Calculated properties

- otherwise clean Si0.25Ge0.75(001)-2×1, band of the bend of SiH bonded to two Ge and Si (the lower in wavenumber of 2 such; one mode per cell) at the reacting site before the step Cl* + H* → HCl(g) (at neighbouring atoms of two dimers in one row (Si-Cl and Si-H)), cell area 2.5 nm²: DFT-PBEsol (remark: not checked against measurements; rough, from few k-points) sum of the two in-plane components of the infrared intensity per cell 80 km/mol
- SiH(NMe2)3 adsorbed on GaN(0001), with NH2 on three in four of the top Ga atoms and NH3 on the rest, intact molecule, surface coverage 0.95 nm^-2: r²SCAN+rVV10 (remark: the slab has an unscreened polarization field) deformation energy of the surface 0.01 eV, adsorbate distortion energy 0.04 eV, adsorbate-surface interaction energy E_int at the adsorbed geometry -0.66 eV, nonlocal correlation contribution to the adsorption energy (dispersion) -0.46 eV
- C_i near the SiO₂/4H-SiC(0001) and (000-1) interfaces (structure model 3), 0.9 Å into the amorphous SiO2 from interface 1, the Si face, (0001), of 4H-SiC against SiO2, bonded to 1 C + 1 H at charge +2, bonded to 1 C + 1 H + 1 Si at charge -2: DFT-HSE06 (remark: one site in one model; one charge is only metastable; the defect moves or rebonds away from this site; this method missed its lab check) defect level (0/-1) above E_V of 4H-SiC 3.47 eV, 0/-1 defect level measured down from the conduction-band bottom of 4H-SiC -0.33 eV, 0/-1 CTL referenced to the VBM of amorphous SiO₂ 6.02 eV, thermodynamic transition level (0/-1), energy below the conduction band minimum of amorphous SiO₂ 1.46 eV, defect level (-1/-2) above E_V of 4H-SiC 3.81 eV, -1/-2 defect level measured down from the conduction-band bottom of 4H-SiC -0.68 eV
- w-AlN, Ir incorporated on the Al sublattice, spin magnetic moments of 0 and 1 μB in charge states +2 and +1, respectively: DFT-HSE06 mass-weighted lattice relaxation ΔQ between the +2 and +1 charge states 1.39 amu^½ Å, maximum atomic displacement between charge states +2 and +1 0.13 Å
- 3C-SiC (space group F-43m), Mn incorporated on the Si sublattice, 3C polytype, charge +1, spin 1, about Td symmetry, nucleus: Si with 4 C at 1.88 to 1.89 Å, 4.36 Å from the atom with the most spin, mean of 6 alike: r²SCAN on HSE06 geometries (remark: may be spin-contaminated; the isotropic part lacks core polarization) Si-29 contact hyperfine constant -0.67 MHz, anisotropic ²⁹Si hyperfine constant b (A∥ = a + 2b) -0.22 MHz
- wurtzite GaN with Zn on 8.33% of the cation sites and Si on 8.33% of the cation sites, (0001) film at -2% biaxial strain, one quasi-random Ga40Zn4Si4N48 cell, uniform polarization reversal through the layered hexagonal structure: r²SCAN+rVV10 transition-state volume per cation 22.04 Å^3, c/a ratio in the transition-state geometry 1.710, computed band-gap energy (at the transition state) 2.11 eV
- reaction Ru(acac)3* → Ru(CH3C(O)CC(CH3)O)(acac)2* + H* on Al-terminated RuAl(100) precovered with 2.5 CH3 per nm², 1.61 nm² cell, acac: acetylacetonate: harmonic transition-state theory on rev-vdW-DF2 (remark: this method missed its lab check on clean surfaces' barriers; may be too fast, as any rise to the separated fragments isn't counted) log10(k_f/s⁻¹) at 200 °C -8.6, log10(k_f/s⁻¹) at 300 °C -4.9, log10(k_f/s⁻¹) at 400 °C -2.3
- (101) surface of α-cristobalite SiO₂ with 4.9 Q³ silanols/nm², band of the Si-O stretch of O bonded to Ga and Si (mixed with the Ga-O stretch of O bonded to Ga and Si; one mode per cell) at the reacting site after the step Ga-O-H* + HfCl4 → Ga-O-HfCl3* + HCl (earlier: GaMe3 binds at O-H and loses Me as CH4, then H2O replaces the grafted group's Me with OH, releasing CH4 (twice)), cell area 1.6 nm²: DFT-PBEsol (remark: another conformer than in r2SCAN+rVV10; the product may have lower forms) average interatomic distance in the bonds that stretch 1.601 Å
- monolayer HfSe2 on a polar monolayer of CuBiP2Se6, √3×√3 on 1×1 cells, rotated by 30°, the polar layer strained to fit, as the polar layer's dipole switches from away from HfSe2 to toward it: rev-vdW-DF2 (remark: not checked against measurements; sensitive to the choice of valence shells) ΔE per unit area -0.24 meV/Å²
- t-phase HfO₂ (P42/nmc) with 3.12% Be (cation-site basis) and 1.56% compensating O vacancies (O-site basis), Hf₃₁BeO₆₃ SQS supercell, one configuration, matched to the polar phase's (111) plane at -2% biaxial strain, own lowest-energy orientation: HSE06 on r²SCAN+rVV10 geometries (remark: the same calculation in r2SCAN+rVV10 missed its lab check; the tetragonal cell is distorted, and is tetragonal only on average) film energy relative to the polar orthorhombic phase (Pca2_1) film -11.5 meV per formula unit
- formation of SiHF₂(SiH₃) and H₂ from HF and SiH₂F(SiH₃) in aqueous solution, purely implicit solvation in pure water, undissociated molecules at 1 M: DLPNO-CCSD(T)/CBS//B3LYP-D4 plus ωB97M-V/SMD solvation (remark: checked against only a few measurements; the continuum hydrates HF too weakly) change in Gibbs energy on reaction at 25 °C -107.3 kJ/mol
- amorphous InGaZnO_x (In/Ga/Zn molar ratio 2/3/1), Ga atom (neighbours O at 1.83, 1.84 and 1.88 Å; H at 1.62 Å; nearest metal Ga at 3.02 Å; 1.62 Å from the defect) at an O vacancy holding one H (charge +1; as H on metal; the missing O was bonded to 1 In and 2 Ga; nearest metals Ga at 1.8 Å, In at 1.9 Å, Ga at 2.8 Å, Ga at 3.3 Å and Ga at 3.4 Å): HSE06 on r²SCAN geometries (remark: such values missed their lab check; a learned potential made the glass) gallium-71 quadrupolar coupling C_Q 11.2 MHz, quadrupolar asymmetry parameter η_Q 0.16
- ordered Ga₀.₂₅Al₀.₇₅P (space group P-43m), interstitial W, alloy with an ordered atomic arrangement: r²SCAN with HSE06 band edges (remark: a lower state may be missing; a further charge may be stable; a charge may not be stable) maximum stable charge state 3 e
- MoO₂(acac)2 adsorbed on Mo(321) precovered with 7.8 O per nm², 1.67 nm² cell, acac: acetylacetonate: rev-vdW-DF2 net charge of the adsorbed species by Bader analysis -1.07 e, adsorption-induced work function change -1.07 eV, top harmonic vibrational frequency of the adsorbed species 3112 1/cm
- ZrSiO₄ (space group I4₁/amd), Se incorporated on the O sublattice: G₀W₀@r²SCAN + r²SCAN relaxation energies (remark: an unsure finite-size correction; a charge may not be stable; the host's gap may be too narrow; not converged with the cell's size; not checked against measurements) transition level ε(6+/5+) measured from the VBM 1.27 eV, transition level ε(5+/4+) measured from the VBM 1.30 eV
- α-Al₂O₃, Au incorporated on the Al sublattice, spin magnetic moments of 1 and 0 μB in charge states -1 and -2, respectively: DD-r²SCAN (remark: such values missed their lab check) E_em^vert (e⁻ capture, initial q = -1) 3.12 eV, vertical optical transition energy for electron ionization at q = -2 6.58 eV, vertical luminescence energy for valence-band hole capture, initial defect charge -2 3.57 eV, vertical photoionisation energy for hole release from charge state -1 7.03 eV
- amorphous InGaZnO4 (cooled at 3 K/ps), O atom (neighbours Ga at 1.82 Å (which has 4 O), Ga at 2.07 Å (4 O), In at 2.12 Å (6 O); 3.53 Å from the defect) at an O vacancy holding one H (charge -1; as H on metal; the missing O was bonded to 1 In, 1 Ga and 2 Zn; nearest metals Zn at 1.3 Å, Ga at 1.9 Å, Zn at 1.9 Å, In at 2.6 Å and Ga at 3.2 Å): LAK ΔSCF on r²SCAN geometries (remark: not checked against measurements; a learned potential made the glass; it may ionize in a larger cell; metals trap two of the electrons, and in HSE06 such forms are almost never as stable as charge +1; without the cell's charged background, about 0.2 eV higher per unit of positive charge) O 1s core-level shift (CLS) from the mean O binding energy in the pristine film -0.48 eV
- reaction Al(CH3CH(CH2)CH3)3I* + Cu* → Al(CH3CH(CH2)CH3)2I* + Cu(CH3CH(CH2)CH3)* on Al/Cu-terminated η2-CuAl(001) (axes b < c < a): harmonic transition-state theory on rev-vdW-DF2 (remark: this method missed its lab check on barriers; DFT didn't follow the whole path) 200 °C forward rate constant per site at unit coverages, log10(k/s⁻¹) 8.1, 300 °C forward rate constant per site at unit coverages, log10(k/s⁻¹) 8.9, 400 °C forward rate constant per site at unit coverages, log10(k/s⁻¹) 9.4, log10(k_rev/s⁻¹) at 300 °C, per site at unit coverages 0.9
- zinc-blende ZnS (space group F-43m), Al on Zn's site, with the pure elements as reservoirs: rev-vdW-DF2 with HSE06 band edges (remark: not checked against measurements) defect formation energy E^f for a mid-gap Fermi level -0.62 eV, q minimizing the formation energy E_f(q) at E_F = E_g/2 above the VBM 1 e
- elementary step SiH₃CH₃* → SiH₂CH₃* + H* on the Si termination of tetragonal MoSi₂(112) at 12.1 nm⁻² O precoverage, surface cell area 1.24 nm²: harmonic transition-state theory on optB88-vdW//rev-vdW-DF2 (remark: the same calculation in rev-vdW-DF2 missed its lab check on clean surfaces' barriers; the layer has a lower arrangement that the search missed; the surface itself rearranges; may include a further rebuilding of the surface) log10 of the probability of reaction per impinging gas molecule at 300 °C, provided the layer does not block it -8.8
- HfN (space group Fm-3m), free-standing 0.23 nm thick (100) film, 1 atomic layer, 300 K, current along [011]: PBEsol on rescaled r²SCAN geometries (remark: not checked against measurements; functionals differ widely on its moments) ballistic conductance per width G/W at -0.2 eV relative to the Fermi level 3.02 G₀/nm, ballistic conductance per width G/W at -0.1 eV relative to the Fermi level 3.62 G₀/nm, ballistic conductance per width G/W at +0.1 eV relative to the Fermi level 4.76 G₀/nm, ballistic conductance per width G/W at +0.2 eV relative to the Fermi level 5.21 G₀/nm
- CH3 adsorbed on Si-terminated C54-TiSi2(111) precovered with 8.8 Br per nm², 1.36 nm² cell: r²SCAN+rVV10//rev-vdW-DF2 (remark: the same calculation in rev-vdW-DF2 missed its lab check on clean surfaces; the surface itself rearranges; the layer rearranges into a lower form than its reference; the search may have missed a lower arrangement of the layer; may include a further rebuilding of the surface; the layer is metastable) adsorption energy E_ads (negative = bound) -2.16 eV, ΔE_ads relative to the clean surface (positive = weaker adsorption) -0.08 eV
- AlAs (space group F-43m), under a constant hydrostatic tension of 2 GPa, in shear on (111) along [11-2], other stresses relaxed, stress and strain counted from the hydrostatic state: DFT-r2SCAN strain perpendicular to the slip plane at a shear strain of 21% -0.2 %, strain perpendicular to the slip plane at a shear strain of 24.5% -0.4 %, strain perpendicular to the slip plane at a shear strain of 28% -0.7 %, strain perpendicular to the slip plane at a shear strain of 31.5% -1.0 %, strain perpendicular to the slip plane at a shear strain of 35% -1.3 %, strain perpendicular to the slip plane at a shear strain of 38.5% -1.7 %
- amorphous Ga-Zn-O with Ga:Zn = 2:1, 11 O atoms (those within 4 Å of the defect) at interstitial H (charge -1; as H on metal; nearest metals Ga at 1.6 Å, Zn at 1.9 Å, Ga at 3.0 Å, Ga at 3.3 Å and Ga at 3.6 Å): DFT-r2SCAN (remark: not checked against measurements; a learned potential made the glass; usually not the lowest form at this charge; includes a lasting rearrangement of the glass; without the cell's charged background, about 0.2 eV higher per unit of positive charge) initial-state contribution to the mean oxygen 1s binding-energy shift from the same atoms in the absence of the defect -0.01 eV
- amorphous In-Ga-O with In:Ga = 1:2, O atom (bonded to 1 In and 2 Ga; 3.31 Å from the defect) at interstitial H (charge -1; as H on metal; nearest metals Ga at 1.8 Å, In at 2.0 Å, In at 2.7 Å, Ga at 3.2 Å and In at 3.4 Å): DFT-r2SCAN (remark: such values missed their lab check; a learned potential made the glass; usually not the lowest form at this charge) oxygen-17 quadrupolar coupling C_Q 5.26 MHz, quadrupolar asymmetry parameter η_Q 0.37
- intermetallic RhAl (space group Pm-3m), solute Ca atoms, Δμ_i ≤ 0 and vacancy E_f ≥ 0 as the only bounds on the rich limits, no limits from other compounds: DFT-r2SCAN (remark: this method missed its lab check; this route is in doubt) equilibrium activation energy Q for diffusion via Al vacancies in the Rh-rich limit, measured from its lowest-energy site 2.08 eV, equilibrium activation energy for diffusion by the Al vacancy mechanism, relative to its most stable site (Al-rich limit) 3.87 eV
- amorphous ZrF4, reaction Zr* + CO(g) → Zr(CO)* at a top Zr atom (originally bonded to 6 F), 1.39 nm² cell: RPBE//r²SCAN+rVV10 (remark: not checked against measurements; one site of one small amorphous model) reaction energy of ligand uptake 0.18 eV
- bond-breaking step N$_2$H$_4$* → NH$_2$NH* + hydrogen adatom on ruthenium (0001) with a preadsorbed C$_2$H$_5$ density of 5.9 nm⁻², 1.02 nm² cell: RPBE//rev-vdW-DF2 (remark: the reactant is unbound in this method, so this means little) intrinsic activation energy of the surface step, from the adsorbed reactant 0.66 eV
- Nb (space group Im-3m), randomly distributed N interstitials, c = 6.0/100 per lattice site: LDA on PBEsol geometries Fermi-level DOS per atom 1.1 states/(eV atom)
- amorphous In-Zn oxide (In:Zn = 1:2), O atom (bonded to 1 In and 3 Zn; 3.57 Å from the defect) at an O vacancy (charge +2; the missing O was bonded to 2 In and 2 Zn; nearest metals Zn at 1.9 Å, In at 1.9 Å, Zn at 2.0 Å, In at 2.5 Å and Zn at 3.0 Å): HSE06 on r²SCAN geometries (remark: such values missed their lab check; a learned potential made the glass) oxygen-17 quadrupolar coupling C_Q -2.05 MHz
- reaction Si(CH3)3(OCH(CH2N(CH3)2)(CH3))* → dmap* + Si(CH3)3* on Cu(111), dmap: 1-dimethylamino-2-propoxide: rev-vdW-DF2 (remark: not checked against measurements) energy of reaction with all species adsorbed separately 0.35 eV
- heavily Pb-doped 4H-SiC (P6_3mc) with 6.25% substitution on the C sublattice (3.0×10²¹ cm⁻³), ordered neutral h-site dopants, 4 Si neighbors, undoped-host lattice (r2SCAN), site sym. 3m, w/o SOC: HSE06 on r²SCAN geometries (remark: not checked against measurements; the structure may be peculiar to so small a cell; another form is close in energy, and other methods may prefer it; the doped cell is a semimetal) E_V(doped) − E_V(undoped) with the host cores aligned -0.354 eV, valence-band-edge spectral weight after doping 70 %, VBM weight on Pb 0.4 %